Computed values

According to SevenNet-0 (machine-learned potential), monoclinic Ni4CuSn (space group C2/m, no. 12) has a mean atomic volume of 12 A^3/atom.
At the r2SCAN+rVV10 level, orthorhombic Ta3NbW2Cu2 (space group Pmm2, no. 25) shows a mean atomic volume of 16 A^3/atom.
At the DFT (PBEsol) level, tetragonal MgLa2 (space group I4/mmm, no. 139) shows a mean atomic volume of 31 A^3/atom.
At the DFT (PBEsol) level, cubic Fe3Cd (space group Pm-3n, no. 223) shows a mean atomic volume of 13 A^3/atom.